compound & symmetry & functional & average formation energy E_f for a vacancy set [eV] \\
\hline
Ru2RhGe3 & P212121 & DFT-r2SCAN & 0.84 \\
Cu4MgY & F-43m & DFT-r2SCAN & 1.29 \\